1. GaAl2B2N5 [Imm2, No. 44], (0 1 0) slab, 21.4 Å slab: HSE06 E_vac − E_CBM 1.62 eV
2. Rb2Cu2HfTe4 [C2/m], (110) surface, 11.9 Å film: r²SCAN+SOC E_vac − E_CBM 3.47 eV
3. CsSnBi [P63mc, No. 186], (10-10) slab, 4.0 Å slab: HSE03 E_vac − E_CBM 3.44 eV
4. alpha-YSF [P4/nmm], (100) surface, 9.3 Å film: PBEsol E_vac − E_CBM 3.58 eV
5. InSbO3 [R3m, No. 160], (11-20) slab, 11.9 Å slab: TASK (remark: doubtful: the cells may differ in a second way, such as a distortion that only some of them made, so their differences needn't come from the stated change) E_vac − E_CBM 2.81 eV
6. BaPdO3 [P63mc, No. 186], (10-10) slab, 14.7 Å slab: r²SCAN+D3(BJ) E_vac − E_CBM 2.23 eV
7. SbAt3 [R-3, No. 148], 2D sheet, 3L: v2-sregTM E_vac − E_CBM 4.15 eV
8. orthorhombic LaYO3 [Pnma], (100) surface, 9.1 Å film: r2SCAN E_vac − E_CBM 1.84 eV
9. ThTlTe2Br [P21/m, No. 11], (0 1 0) slab, 8.9 Å slab: PBEsol E_vac − E_CBM 3.76 eV
10. Pb7S3Se4 [C2/m, No. 12], (1 1 0) slab, 8.3 Å slab: PBEsol E_vac − E_CBM 3.84 eV
11. AlP3, (10-11) film, about 10 Å thick, with Ga for the outermost Al: r2SCAN E_vac − E_CBM 4.50 eV
12. RaMg2S3 [Immm], (010) surface, 7.8 Å film: r²SCAN+D4 E_vac − E_CBM 2.36 eV
13. InSbSeTe2, neutral Se vacancy in a sheet, 35-atom cell: PBEsol+D3 (remark: doubtful) E_vac − E_CBM 4.46 eV
14. KNaMoO2F4 [P4/nmm, No. 129], (1 0 0) slab, 6.0 Å slab: HSE06 E_vac − E_CBM 4.26 eV
15. TlCl [Fm-3m, No. 225], (0 0 1) slab, 9.5 Å slab: PBEsol E_vac − E_CBM 2.88 eV
16. β-TaNO [P21/c], (100) surface, 4.9 Å film: PBEsol E_vac − E_CBM 5.54 eV
17. CsAlSe2 [C2/c, No. 15], (0 0 1) slab, 11.1 Å slab: LDA E_vac − E_CBM 2.92 eV
18. BaCaCdPAs [Cmc21, No. 36], (0 1 0) slab, 8.6 Å slab: HSE06 E_vac − E_CBM 1.45 eV
19. Cd2Hg3S3Se2 [Imm2, No. 44], (0 1 0) slab, 8.5 Å slab: r2SCAN E_vac − E_CBM 4.63 eV
20. Sr2ScO3F [P4/nmm], (100) surface, 8.0 Å film: r2SCAN E_vac − E_CBM 0.97 eV
21. MgSc2SnO6, (10-10) slab, ~9 Å thick, indexed on the ordered crystal's axes, outermost Sc replaced by In: r2SCAN E_vac − E_CBM 4.71 eV
22. K2HOBr [P21/m, No. 11], (1 0 0) slab, 19.0 Å slab: PBE0@PBE E_vac − E_CBM 0.53 eV
23. Rb4BeP2, (11-20) slab, around 9 Å in thickness, indices relative to the ordered structure's axes: HSEsol E_vac − E_CBM 1.93 eV
24. PtS2 [P63mc, No. 186], 2D sheet, 4L: rev-vdW-DF2 (remark: doubtful) E_vac − E_CBM 5.27 eV
25. La2PdNiSb2 [P-6m2, No. 187], (11-20) slab, 9.0 Å slab: PBEsol E_vac − E_CBM 3.67 eV
26. Ba2HgSb2 [Cmc21, No. 36], (1 0 0) slab, 9.7 Å slab: GAM E_vac − E_CBM 2.79 eV
27. ordered In0.5Ga0.5F3 [R-3, No. 148], (11-20) slab, 7.8 Å slab: HISS E_vac − E_CBM 5.29 eV
28. Sn2O3 [C2/m, No. 12], 2D sheet, 1-layer: r²SCAN+D3(BJ) E_vac − E_CBM 3.21 eV
29. MgZn2P2, (11-20) slab, ~8 Å thick, indexed on the ordered crystal's axes, outermost Zn replaced by Cd: optB88-vdW E_vac − E_CBM 4.04 eV
30. RbKSb2S4 [C2], (100) surface, 11.4 Å film: r2SCAN E_vac − E_CBM 2.97 eV
31. PbTe, (11-20) slab, ca. 11 Å thick, outermost lead exchanged for germanium: HSE06 E_vac − E_CBM 4.43 eV
32. La3NPBi [P21/m, No. 11], (0 1 0) slab, 4.3 Å slab: PBEsol E_vac − E_CBM 2.74 eV